Simulation summary

Q: What does r2SCAN meta-GGA give for Co₂MnGe [Fm3̄m, No. 225] (on the lattice of MnCo2Si)?
A: The density of states within about 0.2 eV of the Fermi energy is 0.272 states/eV per atom, the average vF is 5.986 10⁵ m/s, the spin polarization P close to the Fermi level is 93.25 % and the largest local magnetic moment (spin contribution) is 3.156 μ_B.
In experiments on unstrained Co2MnGe (Fm-3m), the ordered moment is 3.61 μB (for Mn, spin moment, neutron scattering).

Q: What does r2SCAN meta-GGA give for cubic perovskite strontium hafnium oxide (remark: doubtful: it includes the strain energy of another functional's geometry)?
A: The relative energy vs. the I4/mcm polymorph is 26.57 meV atom⁻¹.

Q: What does DFT (PBE) give for SnSi₄ [C2/m, No. 12]?
A: The theoretical density is 3.564 g cm⁻³, the average nearest-neighbor distance ⟨dNN⟩ is 2.492 Å and the mean bond length between the Sn site and its 4 nearest neighbours is 3.075 Å.

Task: estimate the PET-OMat-S (machine-learned potential) result for SnBaS₃ [R3m, No. 160].
Answer: lowest optical-branch frequency at the BZ center (negative for an imaginary mode) 32.05 cm-1

Task: estimate the DFT (PBEsol) result for Mg₄CdO₅ [I4̄m2, No. 119] (-1.6% biaxial strain in the (001) plane).
Answer: total (electronic + ionic) dielectric constant 6.9

Q: What does DFT (PBEsol) give for MgCaOS [Pm, No. 6] (Pm order with 67% unlike pairs) (remark: doubtful: the cells may differ in a second way, such as a distortion that only some of them made, so their differences needn't come from the stated change)?
A: The theoretical density is 2.717 g cm⁻³ and the average nearest-neighbor distance ⟨dNN⟩ is 2.174 Å.

Task: estimate the DFT (PBEsol) result for GeSi₃ [C2, No. 5] (-3% biaxial strain in the (001) plane).
Answer: largest Ge–ligand distance in the first coordination shell 2.441 Å and out-of-plane strain ε⊥ for the (001) orientation 2.035 %

Task: estimate the PET-MAD-S 1.6 (machine-learned potential) result for B₁₂GeC₂ [Cm, No. 8] (+1.2% uniaxial strain along [001]).
Answer: atomic volume 8.1 Å^3/atom